Compound & Space group & Case & Functional & Remark & Surface energy [J/m²] \\
\hline
(110) NbRu$_2$Ta surface & P4/mmm, No. 123 & 10.7 Å slab & rVV10 & doubtful: it includes the strain energy of another functional's geometry & 2.54 \\
(010) marcasite-type P$_2$Ru surface & Pnnm, No. 58 & 11.7 Å slab & DFT (PBE) & doubtful: it includes the strain energy of another functional's geometry & 1.58 \\